We ran r2SCAN+rVV10 on the etch step (*CH2)(*O)2SiF + HF(g) → (*O)2SiF2 + *CH3 (HF breaking the Si-C back bond; CH2 in place of one of the site's O neighbours) on hydroxylated (101) surface of α-cristobalite SiO2 with 4.9 single silanol groups nm⁻² (1.63 nm² cell) and found that its Bader charge of the reacting Si atom at the transition state is 3.31 e, its Bader charge of the reacting C atom at the transition state is -1.42 e, its Bader charge of the reacting F atom at the transition state is -0.80 e and its Bader charge of the reacting H atom at the transition state is 0.47 e.
When the reaction C4H12NOSi* + H* → C4H13NOSi at a full inhibitor layer of bis(dimethylamino)dimethylsilane (bound by SiMe2(NMe2)2 + H* → SiC4H12N* + C2H7N; 2.0 per nm²) on OH- and NH-terminated β-Si3N4(0001) (6.0 OH/nm², 6.0 NH/nm²) (1.50 nm² cell) is calculated with r2SCAN+rVV10 (remark: the slab has a lower form), the Bader charge of the reacting Si atom at the transition state is 3.11 e, the Bader charge of the reacting N atom at the transition state is -2.06 e, the Bader charge of the reacting H atom at the transition state is 0.45 e and the Bader charge of the reacting O atom at the transition state is -1.55 e.
We ran r2SCAN+rVV10 on the reaction C3H8(g) → CH(CH3)2* + H* (dissociative adsorption; CH(CH3)2 goes to the Si atom and H to the C atom) at an atom of a step's edge and the lower terrace's nearest (bare Si and bare C) on stepped 4H-SiC(000-1) surface with bilayer steps, H-terminated except at the reaction site (2.62 nm² cell) and found that its Bader charge of the reacting Si atom at the transition state is 2.68 e and its Bader charge of the reacting H atom at the transition state is 0.21 e.